Calculated properties

α-cristobalite SiO2(101) with 4.9 single silanols per nm², C atom (in a molecule with no bond to the surface; bonded to 3 H and Si; one of 3 alike) of intact adsorbed SiMe3(OEt), coverage 0.61 per nm² by r2SCAN ΔSCF on r2SCAN+rVV10 geometries (remark: not checked against measurements) => core-level C 1s binding-energy shift (relative to C bonded to 3 H and Si in gaseous SiMe3(OEt)) -0.10 eV, initial-state part of the C 1s shift (relative to C bonded to 3 H and Si in gaseous SiMe3(OEt)) 0.53 eV, final-state (screening) part of the C 1s shift (relative to C bonded to 3 H and Si in gaseous SiMe3(OEt)) -0.63 eV
bare (001) surface of monoclinic HfO2, C atom (bonded to 3 H and C) of intact adsorbed EtOH, at a coverage of 0.95/nm² by PBEsol ΔSCF on r2SCAN+rVV10 geometries (remark: not checked against measurements; the surface is metastable, as it has a lower form; at best metastable, as a reacted form is lower) => core-level C 1s binding-energy shift (relative to C bonded to 3 H and C in gaseous EtOH) 0.17 eV
Ru(0001), with a quarter layer of O in hcp hollows (2×2), C atom (in C5H5Ru; bonded to H, 2 C and Ru; one of 5 alike) of the adsorbed product of the step RuCp2 → Ru(C5H5)* + C5H5*, coverage 0.99 per nm² by r2SCAN ΔSCF on r2SCAN+rVV10 geometries (remark: not checked against measurements; the product may have lower forms) => E_B(C 1s) + Φ(adsorbate-free surface) − E_B(C 1s, C bonded to H, 2 C and Ru in RuCp2 gas) -0.34 eV, initial-state part of the C 1s shift (relative to C bonded to H, 2 C and Ru in gaseous RuCp2, after adding the adsorbate-free surface's work function) 1.79 eV, final-state (screening) part of the C 1s shift (relative to C bonded to H, 2 C and Ru in gaseous RuCp2, after adding the adsorbate-free surface's work function) -2.13 eV
bare Mo(110), C atom (bonded to 3 H and S) of intact adsorbed MeSH, coverage 0.89 per nm² by PBEsol ΔSCF on r2SCAN+rVV10 geometries (remark: not checked against measurements; at best metastable, as a reacted form is lower) => core-level C 1s binding-energy shift (relative to C bonded to 3 H and S in gaseous MeSH, after adding the adsorbate-free surface's work function) -1.84 eV
Ir(111), with a quarter layer of O in fcc hollows (2×2), C atom (in C4H10Al; bonded to 2 H, C and Al, and to Ir of the surface) of reacted AlEt3 (split into C4H10Al (on Ir and O) and C2H5 (on O)), coverage 0.98 per nm² by PBEsol ΔSCF on r2SCAN+rVV10 geometries (remark: not checked against measurements; other products may be lower) => core-level C 1s binding-energy shift (relative to C bonded to 2 H, C and Al in gaseous AlEt3, after adding the adsorbate-free surface's work function) 0.16 eV
clean Si(100)-p(2×2) with buckled dimers, C atom (bonded to 3 H and Si; one of 6 alike) of intact adsorbed SiMe3(NHSiMe3), at a coverage of 0.85/nm² by PBEsol ΔSCF on r2SCAN+rVV10 geometries (remark: not checked against measurements; at best metastable, as a reacted form is lower) => core-level C 1s binding-energy shift (relative to C bonded to 3 H and Si in gaseous SiMe3(NHSiMe3)) -0.23 eV
SiO2 on the polar faces of 4H-SiC, C atom (bonded to 1 C at 1.73 Å and 4 Si at 1.88 to 1.92 Å; 2.7 Å from the defect's centre; 1.4 Å into the 4H-SiC from the interface at the Si face (0001) of 4H-SiC) at interstitial H (charge +1; 0.6 Å into the amorphous SiO2 from the interface at the Si face (0001) of 4H-SiC) in a stack by r2SCAN ΔSCF on HSE06 geometries (remark: atoms' shifts narrowly missed their lab check; one small model of the interface) => shift in the carbon 1s core-electron binding energy from its mean inside the pristine 4H-SiC 1.53 eV
amorphous InGaZnO4 with 6.9 OH per nm², C atom (in C2H5Zn; bonded to 2 H, C and Zn) of the adsorbed product of the step O-H* + ZnEt2 → O-ZnEt* + C2H6, coverage 0.86 per nm² by HSE06 ΔSCF on r2SCAN+rVV10 geometries (remark: not checked against measurements; one small patch, and a learned potential made the glass; the surface is metastable, as it has a lower form; the product may have lower forms) => core-level C 1s binding-energy shift (relative to C bonded to 2 H, C and Zn in gaseous ZnEt2) -0.78 eV
alpha-Al2O3, pair made of carbon on the aluminum site and carbon on the oxygen site, charge -1, atom: C with 1 C at 1.32 Å and 2 O at 1.43 to 1.46 Å, part of the defect by r2SCAN ΔSCF (remark: such values missed their lab check; less sure, as charge may have moved towards the hole) => C 1s binding energy minus that of carbon substituting for aluminum in charge state +1 -5.00 eV, final-state relaxation contribution to the C 1s BE shift (reference: C on the Al sublattice at charge +1) -0.54 eV
amorphous Si3N4 with 4.3 NH2 and 4.3 NH per nm², C atom (in a molecule with no bond to the surface; bonded to H and 2 O) of intact adsorbed HCOOH, coverage 0.86 per nm² by r2SCAN ΔSCF on r2SCAN+rVV10 geometries (remark: not checked against measurements; one small patch, and a learned potential made the glass; the surface is metastable, as it has a lower form; less sure, as electrons probably drifted into a level that the hole pulls down) => ΔBE(C 1s) vs. C bonded to H and 2 O in HCOOH(g) -2.77 eV, final-state (screening) part of the C 1s shift (relative to C bonded to H and 2 O in gaseous HCOOH) -1.72 eV
clean NiSi(010) surface (indexed in Pnma with b as the shortest axis), C atom (bonded to 3 H, and to Ni of the surface) of intact adsorbed InMe3, at a coverage of 0.89/nm² by PBEsol ΔSCF on r2SCAN+rVV10 geometries (remark: not checked against measurements; the thin slab distorts; the surface is metastable, as it has a lower form; partly dissociated, with a bond stretched by over 18%; at best metastable, as a reacted form is lower) => C 1s binding energy shift with respect to C bound to 3 H and one In in gaseous trimethylindium after addition of the adsorbate-free substrate's work function -1.55 eV
bare Cu(111), C atom (in C2H5; bonded to 3 H and C) of reacted ZnEt2 (split into C2H5Zn (on Cu) and C2H5 (on Cu)), coverage 0.67 per nm² by PBEsol ΔSCF on r2SCAN+rVV10 geometries (remark: not checked against measurements; other products may be lower) => shift in carbon 1s binding energy from that of C bonded to 3 H and C in diethylzinc (DEZ) vapor, once the pre-adsorption surface work function is added -1.17 eV